Calculated properties

Q: What does r2SCAN give for HfTiMnCo in F-43m?
A: The electrons per atom (filled shells, Hf 5d) is 3.3, the band centre from the Fermi level (filled shells, Hf 5d) is -2.42 eV, the electrons per atom (filled shells, Ti 3d) is 2.9, the band centre from the Fermi level (filled shells, Ti 3d) is -1.96 eV, the electrons per atom (filled shells, Mn 3d) is 6.1 and the band centre from the Fermi level (filled shells, Mn 3d) is -1.31 eV.

Q: What does r2SCAN+rVV10 shifted to the HSE06 gap give for tetragonal ZnCdMg2Se4 in I-42m?
A: The refractive index at 589 nm (across c) is 2.41 and the refractive index at 589 nm (along c) is 2.39.

Task: estimate the r2SCAN+U+rVV10 result for triclinic VAg2RbBr6 in P1.
Answer: computed least direct gap 0.68 eV

Q: What does r2SCAN give for hexagonal Ti3Si in P63/mmc?
A: The wavelength (dip in reflectance) is 400 nm and the reflectance (dip in reflectance) is 44 %.

Q: What does r2SCAN give for BaHf2N3 in Immm?
A: The states at the Fermi level per eV per atom of its element (Ba 5d) is 0.44, the states at the Fermi level per eV per atom of its element (Hf 5d) is 0.46 and the states at the Fermi level per eV per atom of its element (N 2p) is 0.051.

Q: What does HSE06 give for monoclinic CrLiCsTe3 in P21/m?
A: The computed band gap is 0.00 eV.

Task: estimate the r2SCAN+rVV10 result for trigonal NaKFrSb in P-3m1.
Answer: mean Bader basin volume (Fr) 49.4 Å³, mean Bader basin volume (K) 26.0 Å³, mean Bader basin volume (Na) 14.2 Å³ and mean Bader basin volume (Sb) 76.4 Å³

Q: What does r2SCAN give for Ti3TaAl2 in P-3m1?
A: The mean Bader charge (Ti) is 0.90 e, the mean Bader charge (Ta) is -0.79 e and the mean Bader charge (Al) is -0.95 e.

Task: estimate the r2SCAN result for tetragonal ordered YMg0.5Zn0.5 in P4/mmm.
Answer: shear modulus 27.4 GPa, Young's modulus 69.6 GPa, Poisson ratio 0.27, density 4.41 g/cm³, hydrostatic bulk modulus 50.5 GPa and universal anisotropy index 2.6

Q: What does r2SCAN give for hexagonal CuMgBa in P-62m?
A: The reflectance (450 nm) is 44 %, the reflectance (550 nm) is 62 %, the reflectance (633 nm) is 67 % and the reflectance (650 nm) is 67 %.

Q: What does r2SCAN give for orthorhombic Sc6SiS4 in Cmcm?
A: The plasma frequency is 2.22 eV, the rms Fermi velocity is 2.64 ×10⁵ m/s, the resistivity times mean free path is 29.2 ×10⁻¹⁶ Ω m², the lowest plasma frequency is 1.92 eV, the highest plasma frequency is 2.48 eV and the resistivity times mean free path along best axis is 24.7 ×10⁻¹⁶ Ω m².

Task: estimate the r2SCAN+rVV10 result for monoclinic PuAg2K2Te4 in C2/m.
Answer: largest spin moment within a sphere 4.68 μB

Q: What does r2SCAN+rVV10 give for KH2S4 in P1?
A: The hole mass (at 11° from [110]) is 1.2 m_e, the hole mass (at 14° from [1−10]) is 4.9 m_e and the hole mass (normal to the ab plane) is 22 m_e.

Task: estimate the r2SCAN result for monoclinic RuYO4 in P21/c (remark: elastically unstable).
Answer: elastic constant (C11) 228 GPa, elastic constant (C12) 116 GPa, elastic constant (C13) 101 GPa, elastic constant (C22) 317 GPa, elastic constant (C23) 120 GPa and elastic constant (C33) 336 GPa

Task: estimate the r2SCAN result for tetragonal Nb3Si2 in P4/mbm.
Answer: formation energy -0.70 eV/atom

Task: estimate the r2SCAN result for monoclinic Pt6Ca2Sb in C2/m.
Answer: resistivity times mean free path along worst axis 20.1 ×10⁻¹⁶ Ω m²

Q: What does r2SCAN+rVV10 give for monoclinic C10H8CaO11Zn in P2/c?
A: The formation energy is -1.02 eV/atom.

Task: estimate the r2SCAN+rVV10 result for cubic rubidium hexachloroplumbate in Fm-3m.
Answer: gap slope with pressure -105 meV/GPa, computed gap slope with log volume 1.88 eV, computed least direct gap slope with log volume 1.88 eV and hydrostatic bulk modulus 18.0 GPa

Task: estimate the r2SCAN result for Ba4Ag2N in I4/mmm.
Answer: absorption of a small sphere in water (400 to 700 nm) 25 μm²/μm³ and absorption of a small sphere in water (700 to 1350 nm) 16 μm²/μm³

Q: What does r2SCAN give for monoclinic Zn4Au2Cu3 in C2/m?
A: The computed band gap with spin-orbit coupling is 0.00 eV.

Q: What does r2SCAN give for SrNiIrZn in R3m?
A: The unscreened plasma energy of free electrons is 3.61 eV, the least unscreened plasma energy over polarisations is 2.23 eV, the lowest plasmon is 6.44 eV, the plasmonic quality −ε1/ε2 at 633 nm is 0.00, the sunlight absorbed by an opaque piece is 48 % and the daylight through a 10 nm film is 36 %.

Task: estimate the r2SCAN result for Ti2CuZn in P4/mmm.
Answer: absorption of a small sphere in water (400 to 700 nm) 17 μm²/μm³ and absorption of a small sphere in water (700 to 1350 nm) 7.9 μm²/μm³

Task: estimate the r2SCAN result for tetragonal TiMg in P4/nmm.
Answer: volume 19.4 Å³/atom

Task: estimate the r2SCAN+rVV10 result for CsRb2CdCl5 in I4/mcm.
Answer: electron mass (in the ab plane) 0.58 m_e and electron mass (along c) 0.54 m_e